compound; system; method; remark; result
amorphous TiO2 surface with an OH density of 4.1 nm⁻²; reaction O-H* + HfCp2Cl2 → O-Hf(C5H5)2Cl* + HCl (HfCp2Cl2 = dichlorobis(cyclopentadienyl)hafnium), 1.46 nm² periodic slab, gas held at 10 Pa; transition-state theory on optB88-vdW//r2SCAN+rVV10; "not checked against measurements; one patch of a glass that a learned potential made"; "activation energy from the local Arrhenius slope for gaseous product desorption at 250 °C 0.59 eV; log10 of the desorption rate constant of the gaseous product in s⁻¹ at 250 °C 9.5"
Rh(EtCp)(CO)2 adsorbed on Rh(111); -; detailed balance with unit sticking on r2SCAN+rVV10//rev-vdW-DF2; "the same calculation in rev-vdW-DF2 missed its lab check on binding energies; the slab's lower magnetic state isn't used"; "log10 k_des(200 °C) in s⁻¹ -22.2; log10 k_des(300 °C) in s⁻¹ -15.1; log10 k_des(400 °C) in s⁻¹ -10.1"
fluorine-on-oxygen substitutional defect in amorphous indium-gallium-zinc oxide (In:Ga:Zn molar ratio of 1:3:2); on the site of the oxygen atom that had bonds of 1.84, 1.88 and 2.22 Å to Ga, Zn and In, EF at the bottom of the conduction band, with respect to ½F2 and ½O2; HSE06 hybrid DFT; "a learned potential made the glass; not checked against measurements; one site in one model"; "formation energy in charge state +1 -0.46 eV; formation energy in charge state -1 0.45 eV"
the reaction chd* → cyclo[CH2CHCHCHCHCH]* + H* on Ir(211); chd: 1,3-cyclohexadiene; RPBE//rev-vdW-DF2; not checked against measurements; energy change of the surface reaction, each species adsorbed on its own -0.27 eV
gaseous MnO(OH); name: hydroxooxomanganese; ωB97X-D3(BJ); -; "shortest Mn–O bond length (central atom to ligand) 1.764 Å; longest Mn–O distance from the central atom to a ligand 1.813 Å; bond angle ∠(O–Mn–O) 178 °"
the reaction CH3C* → CH2C* + H* on Al/Ir-terminated IrAl(110); -; harmonic transition-state theory on RPBE//rev-vdW-DF2; -; "log10 of the rate constant of the forward reaction in s⁻¹ at 200 °C 1.3; log10 of the rate constant of the forward reaction in s⁻¹ at 300 °C 3.1; log10 of the rate constant of the forward reaction in s⁻¹ at 400 °C 4.4; log10 of the reverse reaction rate per site in s⁻¹ at unit coverages and 300 °C 4.2"
neutral S atom interacting with a neutral Ga atom in vacuum; zero of energy at infinitely separated atoms, lowest electronic state obtained; scalar-relativistic CCSD(T); not checked against measurements; "pair interaction energy at an interatomic distance of 1.8 Å -2.497 eV; pair interaction energy at an interatomic distance of 2 Å -3.437 eV"
H-terminated Si0.75Ge0.25(001)-(2×1) apart from the reaction site, pseudomorphically strained to Si (−1.0%); reaction SiH2Cl2(g) → SiH2Cl* + Cl* (dissociative adsorption) at the two atoms of one dimer (bare Ge and bare Ge), in-plane supercell area 2.36 nm²; HSE06-D3(BJ)//r2SCAN+rVV10; "r2SCAN+rVV10 missed its lab check on barriers; one random arrangement of the alloy"; "barrier height referenced to the adsorbed state 0.33 eV; saddle-point energy relative to the separated reactants -0.20 eV; energy barrier of the reverse step 1.63 eV; overall reaction barrier, maximum energy rise from any state to a subsequent state 0.33 eV"
freestanding (-111)-oriented monoclinic Hf0.5Zr0.5O2 (P21/c) thin film with a thickness of 8 cation layers; Hf and Zr on alternating planes, each surface covered with 4 H2O per 44 Å² cell; LDA on r2SCAN+rVV10 geometries; the same calculation in r2SCAN+rVV10 missed its lab check; "γ_surf (mean of both faces, relative to the crystal and free H2O at 0 K) -0.83 J m⁻²; adsorption energy per H2O relative to the bare film (negative if favorable) -1.492 eV"
loss of I⁻ from WOI2 on gas-phase electron attachment to leave neutral WOI; -; r2SCAN-D4//ωB97X-D3(BJ); not checked against measurements; thermochemical onset at 0 K 0.41 eV
N dangling bond (backed by three Ga) near the interface of SiO2 on the polar faces of GaN; 1.1 Å deep in GaN, interface 2, N-face (000-1) GaN/SiO2; HISS; "one site in one model; the same calculation in HSE06 failed its lab check on Si and SiC"; E(0/-1) − EV, with EV of GaN 2.05 eV
amorphous InGaZnO4 (cooled at 270 K/ps); "Ga atom (bonded to 4 O; 3.16 Å from the defect) at an O vacancy holding one H (charge -1; as H on metal; the missing O was bonded to 2 In and 1 Zn; nearest metals In at 1.9 Å, In at 2.0 Å, In at 2.6 Å, Ga at 3.2 Å and Ga at 3.3 Å)"; HSE06 on r2SCAN geometries; "such values missed their lab check; a learned potential made the glass; metals trap two of the electrons, and in HSE06 such forms are almost never as stable as charge +1; includes a lasting rearrangement of the glass"; ⁷¹Ga quadrupole coupling constant (C_Q) -7.9 MHz
gas-phase reaction AlMe2(OiPr) + NH3 → AlMe2(NH2) + iPrOH; -; ωB97M(2)//PBE0-D3(BJ); not checked against measurements; enthalpy of reaction at 298 K 43.9 kJ mol⁻¹
N2(ads) → 2 N(ads) on mixed-terminated (Al/Sc) Al3Sc(111); -; optB88-vdW//rev-vdW-DF2; not checked against measurements; energy change of the surface reaction, each species adsorbed on its own -1.61 eV
electron attachment to an isolated ZrH3(SH) molecule with dissociation into neutral ZrH3 and the SH⁻ anion; -; B2GP-PLYP-D3(BJ)//ωB97X-D3(BJ); not checked against measurements; thermochemical onset at 0 K 1.89 eV
elementary step *Hf(NH2)Br → *Hf(HBr)(NH) on the Hf/N-terminated (100) surface of HfN; -; optB88-vdW//rev-vdW-DF2; "the same calculation in rev-vdW-DF2 missed its lab check; the program warned about an electronic state; probably too high; only an estimate, as no saddle converged"; intrinsic activation energy of the surface step, from the adsorbed reactant 3.06 eV